* film of LaSF(001) on HgI₂(001): r²SCAN+rVV10 with HSE06 band edges ΔEv (LaSF relative to HgI₂) -0.465 eV, ΔEc (LaSF relative to HgI₂) 0.119 eV
* film of KHoS₂(0001) on ZnSe(111)B, coincidence cell 3: r²SCAN+rVV10 with HSE06 band edges (remark: 4f levels left out) ΔEv (KHoS₂ relative to ZnSe) -0.785 eV, ΔEc (KHoS₂ relative to ZnSe) 0.0538 eV